- W3MoGe2Si6 in Pm, +2% uniaxial strain along [010]: r2SCAN meta-GGA longest distance from Mo to its first shell of neighbours 2.672 Å, mean transverse strain -0.248 %
- monoclinic Mo2As3 in #12, (001) in-plane biaxial strain of +1.6%: r2SCAN meta-GGA longest distance from Mo to its first shell of neighbours 3.326 Å, strain normal to the (001) plane -0.778 %
- monoclinic Sr3MoO6 in #12, uniaxial strain ε = -0.75% along [010]: HSE06 hybrid DFT longest distance from Mo to its first shell of neighbours 1.917 Å, mean transverse strain 0.206 %
- B19 MoRh, uniaxial strain ε = -2.4% along [100]: r2SCAN meta-GGA longest distance from Mo to its first shell of neighbours 2.806 Å, mean transverse strain 0.708 %
- MoP2 in C2/m, -1.2% uniaxial strain along [001]: r2SCAN meta-GGA longest distance from Mo to its first shell of neighbours 3.180 Å, mean transverse strain 0.352 %
- monoclinic TiMo2S6 in #8, (100) in-plane biaxial strain of +2%: r2SCAN+D3(BJ) longest distance from Mo to its first shell of neighbours 2.436 Å, strain normal to the (100) plane -1.860 %
- orthorhombic Mo4Cu3 in #69, uniaxial strain ε = +2.4% along [001]: r2SCAN meta-GGA longest distance from Mo to its first shell of neighbours 3.061 Å, mean transverse strain -0.752 %
- monoclinic NbW2Mo4 in #12, uniaxial strain ε = -1.6% along [001]: r2SCAN meta-GGA longest distance from Mo to its first shell of neighbours 2.810 Å, mean transverse strain 0.511 %